DFT results

Calculations on Ga<sub>4</sub>Al<sub>2</sub>PSb<sub>5</sub> [P3m1, trigonal] with MACE-MPA-0 (machine-learned potential) yield an E<sub>f</sub> of -0.17 eV per atom.

With PET-OMat-S (machine-learned potential), we obtain for InAl<sub>3</sub>PSb<sub>3</sub> [Pmm2, orthorhombic] an E<sub>f</sub> of -0.19 eV per atom.

Calculations on FeGa [Cmcm, orthorhombic] with r2SCAN meta-GGA (remark: not the ground state) yield an E<sub>f</sub> of 0.05 eV per atom.

With DFT (PBEsol), we obtain for Sc<sub>4</sub>In<sub>2</sub>AsTe [Cmmm, orthorhombic] an E<sub>f</sub> of -0.68 eV per atom.

With SevenNet-0+D3(BJ) (machine-learned potential), we obtain for Cs<sub>3</sub>Rb<sub>2</sub>AuSb<sub>2</sub> [R-3m, rhombohedral] an E<sub>f</sub> of -0.48 eV per atom.

Calculations on Ag<sub>2</sub>Sc<sub>2</sub>SSe<sub>3</sub> [C2, monoclinic] with r2SCAN meta-GGA yield an E<sub>f</sub> of -1.19 eV per atom.

Calculations on mercuric fluoride (HgF<sub>2</sub>) [Fm-3m, cubic] with optB88-vdW yield an E<sub>f</sub> of -1.76 eV per atom. In experiments on it, the formation enthalpy is -422.6 kJ/mol (cubic, 298 K).

With optB88-vdW, we obtain for VMo [Pm-3m] an E<sub>f</sub> of -0.13 eV per atom.